Calculated properties

compound & system & method & remark & result \\
\hline
amorphous InGaZnO4 cooled from the melt at 3 K/ps & In atom (neighbours O at 2.05, 2.11, 2.17, 2.18 and 2.25 Å; nearest metal Zn at 3.09 Å; 4.02 Å from the defect) at interstitial H (charge 0; as H on metal; nearest metals In at 2.0 Å, Ga at 2.1 Å, Ga at 2.7 Å, Ga at 2.7 Å and In at 2.8 Å) & HSE06 on r²SCAN geometries & a learned potential made the glass; the structure isn't a minimum in HSE06; this method's Ga and In couplings were 30 to 70% too small in two measured radicals; the isotropic part lacks core polarization; this form is never the stable one in HSE06 & ¹¹⁵In isotropic hyperfine coupling constant -19.9 MHz; principal hyperfine parameter Aii of ¹¹⁵In (smallest in magnitude) -18.9 MHz; ¹¹⁵In A-tensor principal value (middle by absolute value) -20.2 MHz; ¹¹⁵In hyperfine coupling tensor principal component (largest in magnitude) -20.6 MHz \\
amorphous phase of In-Ga-Zn-O with 2:3:1 cation stoichiometry & In atom (neighbours O at 2.09, 2.11, 2.12, 2.22 and 2.29 Å; nearest metal Ga at 3.13 Å; 5.04 Å from the defect) at an O vacancy holding one H (charge 0; as H on metal; the missing O was bonded to 1 In and 2 Ga; nearest metals Ga at 1.9 Å, In at 1.9 Å, Ga at 2.1 Å, Ga at 3.1 Å and Ga at 3.6 Å) & LAK on r²SCAN geometries & not checked against measurements; a learned potential made the glass; the isotropic part lacks core polarization; this form is never the stable one in HSE06 & ¹¹⁵In isotropic hyperfine coupling constant 40.4 MHz; principal hyperfine parameter Aii of ¹¹⁵In (smallest in magnitude) 38.7 MHz; ¹¹⁵In A-tensor principal value (middle by absolute value) 39.2 MHz; ¹¹⁵In hyperfine coupling tensor principal component (largest in magnitude) 43.2 MHz \\
a-In-Zn-O (cation ratio In:Zn = 1:3) & metal with the most spin at an O vacancy (charge +1) & HSE06 on r²SCAN geometries & not checked against measurements; a learned potential made the glass; this method's Ga and In couplings were 30 to 70% too small in two measured radicals; the isotropic part lacks core polarization; such forms are almost never the stable ones; most sites may ionize in a larger cell & isotropic ¹¹⁵In hyperfine coupling (mean over 6 sites where that is In) 3333 MHz; lowest ¹¹⁵In Fermi contact hyperfine coupling over 6 sites where the metal in question is In 2158 MHz; isotropic part of the ¹¹⁵In hyperfine tensor (highest across 6 sites where the atom concerned is In) 4388 MHz; scatter (1σ) of the isotropic ¹¹⁵In hyperfine coupling (over 6 sites where that is In) 791 MHz \\
amorphous In-Ga-Zn oxide (In:Ga:Zn = 4:1:1) & In atom (neighbours O at 2.05, 2.14, 2.16 and 2.25 Å; nearest metal In at 3.38 Å; 1.98 Å from the defect) at an O vacancy (charge +1; the missing O was bonded to 2 In and 1 Ga; nearest metals In at 1.9 Å, In at 2.0 Å, Ga at 2.8 Å, In at 3.2 Å and In at 4.0 Å) & r²SCAN & not checked against measurements; a learned potential made the glass; it may ionize in a larger cell; this method's Ga and In couplings were 30 to 70% too small in two measured radicals; the isotropic part lacks core polarization; this form is never the stable one in HSE06 & ¹¹⁵In isotropic hyperfine coupling constant 1488 MHz; principal hyperfine parameter Aii of ¹¹⁵In (smallest in magnitude) 1437 MHz; ¹¹⁵In A-tensor principal value (middle by absolute value) 1438 MHz; ¹¹⁵In hyperfine coupling tensor principal component (largest in magnitude) 1587 MHz \\
amorphous In-Ga oxide (In:Ga = 1:5) & In atom (neighbours O at 2.08, 2.10, 2.27 and 2.46 Å; H at 2.19 Å; nearest metal Ga at 2.67 Å; 1.89 Å from the defect) at an O vacancy holding one H (charge 0; as H on metal; the missing O was bonded to 1 In and 2 Ga; nearest metals In at 1.9 Å, Ga at 2.0 Å, Ga at 2.3 Å, Ga at 3.2 Å and Ga at 3.6 Å) & r²SCAN & not checked against measurements; a learned potential made the glass; this method's Ga and In couplings were 30 to 70% too small in two measured radicals; the isotropic part lacks core polarization; this form is never the stable one in HSE06 & ¹¹⁵In isotropic hyperfine coupling constant 2486 MHz; principal hyperfine parameter Aii of ¹¹⁵In (smallest in magnitude) 2412 MHz; ¹¹⁵In A-tensor principal value (middle by absolute value) 2414 MHz; ¹¹⁵In hyperfine coupling tensor principal component (largest in magnitude) 2632 MHz \\
amorphous phase of In-Ga-Zn-O with 5:1:6 cation stoichiometry & In atom (neighbours O at 2.16, 2.17, 2.18, 2.20 and 2.31 Å; nearest metal Ga at 2.97 Å; 2.13 Å from the defect) at an O vacancy (charge +1; the missing O was bonded to 1 In, 1 Ga and 2 Zn; nearest metals Ga at 1.6 Å, In at 2.1 Å, Zn at 2.2 Å, Zn at 2.9 Å and Zn at 2.9 Å) & HSE06 on r²SCAN geometries & not checked against measurements; a learned potential made the glass; it may ionize in a larger cell; this method's Ga and In couplings were 30 to 70% too small in two measured radicals; the isotropic part lacks core polarization; this form is never the stable one in HSE06 & ¹¹⁵In isotropic hyperfine coupling constant 1481 MHz; principal hyperfine parameter Aii of ¹¹⁵In (smallest in magnitude) 1423 MHz; ¹¹⁵In A-tensor principal value (middle by absolute value) 1423 MHz; ¹¹⁵In hyperfine coupling tensor principal component (largest in magnitude) 1597 MHz \\
amorphous In-Ga oxide (In:Ga = 1:1) & In atom (neighbours O at 2.11, 2.12, 2.15, 2.16, 2.21 and 2.43 Å; nearest metal Ga at 2.94 Å; 4.99 Å from the defect) at an O vacancy (charge +1; the missing O was bonded to 1 In and 2 Ga; nearest metals Ga at 1.7 Å, In at 1.9 Å, Ga at 2.6 Å, Ga at 3.3 Å and In at 3.4 Å) & LAK on r²SCAN geometries & not checked against measurements; a learned potential made the glass; the isotropic part lacks core polarization; this form is never the stable one in HSE06 & ¹¹⁵In isotropic hyperfine coupling constant 41.6 MHz; principal hyperfine parameter Aii of ¹¹⁵In (smallest in magnitude) 39.5 MHz; ¹¹⁵In A-tensor principal value (middle by absolute value) 39.8 MHz; ¹¹⁵In hyperfine coupling tensor principal component (largest in magnitude) 45.5 MHz \\
amorphous phase of In-Ga-Zn-O with 1:2:1 cation stoichiometry & In atom (neighbours O at 2.09, 2.11, 2.15, 2.17 and 2.34 Å; nearest metal Ga at 3.04 Å; 4.82 Å from the defect) at an O vacancy (charge +1; the missing O was bonded to 1 In, 1 Ga and 1 Zn; nearest metals Ga at 2.0 Å, Zn at 2.0 Å, In at 2.9 Å, Ga at 3.1 Å and Ga at 3.2 Å) & HSE06 on r²SCAN geometries & not checked against measurements; a learned potential made the glass; this method's Ga and In couplings were 30 to 70% too small in two measured radicals; the isotropic part lacks core polarization; this form is never the stable one in HSE06 & ¹¹⁵In isotropic hyperfine coupling constant 101 MHz; principal hyperfine parameter Aii of ¹¹⁵In (smallest in magnitude) 99.0 MHz; ¹¹⁵In A-tensor principal value (middle by absolute value) 100 MHz; ¹¹⁵In hyperfine coupling tensor principal component (largest in magnitude) 103 MHz \\
amorphous phase of In-Ga-Zn-O with 3:2:1 cation stoichiometry & In atom (neighbours O at 2.05, 2.06, 2.07 and 2.08 Å; nearest metal Ga at 3.31 Å; 4.29 Å from the defect) at an O vacancy (charge +1; the missing O was bonded to 3 In; nearest metals In at 2.1 Å, In at 2.4 Å, In at 3.2 Å, In at 3.3 Å and Ga at 3.5 Å) & LAK on r²SCAN geometries & not checked against measurements; a learned potential made the glass; it may ionize in a larger cell; the isotropic part lacks core polarization; this form is never the stable one in HSE06 & ¹¹⁵In isotropic hyperfine coupling constant 278 MHz; principal hyperfine parameter Aii of ¹¹⁵In (smallest in magnitude) 275 MHz; ¹¹⁵In A-tensor principal value (middle by absolute value) 276 MHz; ¹¹⁵In hyperfine coupling tensor principal component (largest in magnitude) 283 MHz \\
amorphous In-Zn oxide (In:Zn = 1:2) & In atom (neighbours O at 2.07, 2.09, 2.15, 2.34 and 2.36 Å; H at 2.18 Å; nearest metal Zn at 3.11 Å; 2.18 Å from the defect) at interstitial H (charge 0; as H on metal; nearest metals Zn at 1.8 Å, Zn at 2.0 Å, In at 2.2 Å, Zn at 3.1 Å and Zn at 3.1 Å) & LAK on r²SCAN geometries & a learned potential made the glass; the structure isn't a minimum in HSE06; the isotropic part lacks core polarization; this form is never the stable one in HSE06 & ¹¹⁵In isotropic hyperfine coupling constant -154 MHz; principal hyperfine parameter Aii of ¹¹⁵In (smallest in magnitude) -145 MHz; ¹¹⁵In A-tensor principal value (middle by absolute value) -157 MHz; ¹¹⁵In hyperfine coupling tensor principal component (largest in magnitude) -160 MHz \\
amorphous phase of In-Ga-Zn-O with 1:1:4 cation stoichiometry & In atom (neighbours O at 2.10, 2.11, 2.12, 2.16 and 2.20 Å; nearest metal Zn at 3.03 Å; 5.16 Å from the defect) at an O vacancy (charge +1; the missing O was bonded to 1 In, 1 Ga and 2 Zn; nearest metals Ga at 1.8 Å, Zn at 2.0 Å, In at 2.5 Å, Zn at 2.6 Å and Ga at 3.2 Å) & LAK on r²SCAN geometries & not checked against measurements; a learned potential made the glass; the isotropic part lacks core polarization; this form is never the stable one in HSE06 & ¹¹⁵In isotropic hyperfine coupling constant 31.4 MHz; principal hyperfine parameter Aii of ¹¹⁵In (smallest in magnitude) 30.1 MHz; ¹¹⁵In A-tensor principal value (middle by absolute value) 30.3 MHz; ¹¹⁵In hyperfine coupling tensor principal component (largest in magnitude) 33.8 MHz \\
amorphous phase of In-Ga-Zn-O with 1:3:2 cation stoichiometry & In atom (neighbours O at 2.06, 2.07, 2.07, 2.24 and 2.36 Å; nearest metal Ga at 3.05 Å; 3.46 Å from the defect) at an O vacancy (charge +1; the missing O was bonded to 1 In, 1 Ga and 1 Zn; nearest metals Ga at 1.7 Å, Zn at 2.0 Å, In at 2.5 Å, Ga at 3.1 Å and In at 3.5 Å) & HSE06 on r²SCAN geometries & not checked against measurements; a learned potential made the glass; this method's Ga and In couplings were 30 to 70% too small in two measured radicals; the isotropic part lacks core polarization; this form is never the stable one in HSE06 & ¹¹⁵In isotropic hyperfine coupling constant -21.7 MHz; principal hyperfine parameter Aii of ¹¹⁵In (smallest in magnitude) -19.9 MHz; ¹¹⁵In A-tensor principal value (middle by absolute value) -22.5 MHz; ¹¹⁵In hyperfine coupling tensor principal component (largest in magnitude) -22.9 MHz \\
a-In-Zn-O (cation ratio In:Zn = 1:1) & In atom (neighbours O at 2.08, 2.12, 2.15, 2.20 and 2.23 Å; H at 2.22 Å; nearest metal Zn at 2.93 Å; 2.22 Å from the defect) at interstitial H (charge 0; as H on metal; nearest metals Zn at 1.7 Å, In at 2.2 Å, Zn at 2.3 Å, In at 2.6 Å and Zn at 2.9 Å) & HSE06 on r²SCAN geometries & a learned potential made the glass; the structure isn't a minimum in HSE06; this method's Ga and In couplings were 30 to 70% too small in two measured radicals; the isotropic part lacks core polarization; this form is never the stable one in HSE06 & ¹¹⁵In isotropic hyperfine coupling constant -188 MHz; principal hyperfine parameter Aii of ¹¹⁵In (smallest in magnitude) -173 MHz; ¹¹⁵In A-tensor principal value (middle by absolute value) -195 MHz; ¹¹⁵In hyperfine coupling tensor principal component (largest in magnitude) -196 MHz \\
amorphous phase of In-Ga-Zn-O with 2:1:2 cation stoichiometry & In atom (neighbours O at 2.09, 2.12, 2.19, 2.24, 2.35 and 2.49 Å; nearest metal Zn at 2.97 Å; 4.72 Å from the defect) at an O vacancy (charge +1; the missing O was bonded to 1 In and 2 Ga; nearest metals Ga at 1.6 Å, Ga at 2.0 Å, In at 2.5 Å, Zn at 3.4 Å and Zn at 3.5 Å) & LAK on r²SCAN geometries & not checked against measurements; a learned potential made the glass; the structure isn't a minimum in HSE06; it may ionize in a larger cell; the isotropic part lacks core polarization; this form is never the stable one in HSE06 & ¹¹⁵In isotropic hyperfine coupling constant 36.8 MHz; principal hyperfine parameter Aii of ¹¹⁵In (smallest in magnitude) 35.9 MHz; ¹¹⁵In A-tensor principal value (middle by absolute value) 36.1 MHz; ¹¹⁵In hyperfine coupling tensor principal component (largest in magnitude) 38.5 MHz \\
a-In-Ga-O (cation ratio In:Ga = 3:1) & In atom (neighbours O at 2.09, 2.10, 2.12, 2.23 and 2.36 Å; nearest metal In at 3.07 Å; 4.68 Å from the defect) at an O vacancy (charge +1; the missing O was bonded to 3 In and 1 Ga; nearest metals Ga at 1.8 Å, In at 2.3 Å, In at 2.4 Å, In at 3.2 Å and In at 3.7 Å) & LAK on r²SCAN geometries & not checked against measurements; a learned potential made the glass; it may ionize in a larger cell; the isotropic part lacks core polarization; this form is never the stable one in HSE06 & ¹¹⁵In isotropic hyperfine coupling constant 110 MHz; principal hyperfine parameter Aii of ¹¹⁵In (smallest in magnitude) 106 MHz; ¹¹⁵In A-tensor principal value (middle by absolute value) 107 MHz; ¹¹⁵In hyperfine coupling tensor principal component (largest in magnitude) 116 MHz \\
amorphous In-Ga-Zn oxide (In:Ga:Zn = 1:1:2) & In atom (neighbours O at 2.11, 2.11, 2.19, 2.23 and 2.32 Å; nearest metal Zn at 2.95 Å; 2.37 Å from the defect) at an O vacancy (charge +1; the missing O was bonded to 3 In and 1 Zn; nearest metals In at 2.0 Å, Zn at 2.0 Å, In at 2.4 Å, In at 2.8 Å and Zn at 3.7 Å) & LAK on r²SCAN geometries & not checked against measurements; a learned potential made the glass; the isotropic part lacks core polarization; this form is never the stable one in HSE06 & ¹¹⁵In isotropic hyperfine coupling constant 252 MHz; principal hyperfine parameter Aii of ¹¹⁵In (smallest in magnitude) 239 MHz; ¹¹⁵In A-tensor principal value (middle by absolute value) 241 MHz; ¹¹⁵In hyperfine coupling tensor principal component (largest in magnitude) 277 MHz \\